* GaN(10-10), with one NH2 on each top Ga and one H on each top N, reaction N-H* + Hf(NMe2)4 → N-Hf(NMe2)3* + HNMe2 (first ligand exchange), 0.99 nm² cell: r2SCAN+rVV10 interatomic distance of the newly created Hf-N bond in the reaction product 2.08 Å
* alpha-cristobalite SiO2 (101) surface, single silanol coverage 4.9 /nm², reaction O-HfCl3* + Me2NNH2 → O-HfCl2(NHNMe2)* + HCl (co-reactant's ligand exchange; following O-H* + HfCl4 → O-HfCl3* + HCl; the grafted Hf is bonded to one O and one OH of the surface), A = 1.63 nm² per surface cell: r2SCAN+rVV10 interatomic distance of the newly created Hf-N bond in the reaction product 1.99 Å
* β-Si3N4(0001) with 6.0 NH2 and 6.0 NH per nm², reaction N-H* + Hf(OMe)4 → N-Hf(OMe)3* + MeOH (first ligand exchange), 1.50 nm² cell: r2SCAN+rVV10 interatomic distance of the newly created Hf-N bond in the reaction product 2.02 Å
* AlN(0001) with three NH2 and one NH3 per four surface Al atoms, reaction N-H* + HfCpCl3 → N-HfCl3* + CpH (HfCpCl3 = trichloro(cyclopentadienyl)hafnium), A = 1.00 nm² per cell: r2SCAN+rVV10 (remark: the polar slab has an unscreened field) interatomic distance across the newly formed Hf–N bond in the relaxed product 2.28 Å